## wurtzite gallium(III) nitride, Cd_Ga defect, overall spin moment 1 μB when the defect charge is 0, 0 μB when it is -1
r²SCAN results
remark: from an extrapolated curve; such barriers missed their lab check, and real ones can be far lower
E_b,p (classical, CC diagram, q = -1 before capture): 0.00 eV

## α-aluminum oxide, Br_O defect, overall spin moment 0 μB when the defect charge is +5, 1 μB when it is +4
r²SCAN results
remark: it has rearranged away from the named sites; one charge is never the lowest (negative U); an unsure charge correction; such barriers missed their lab check, and real ones can be far lower
E_b,p (classical, CC diagram, q = +4 before capture): 0.39 eV
Marcus-theory energy barrier to hole capture, initial charge +4: 0.35 eV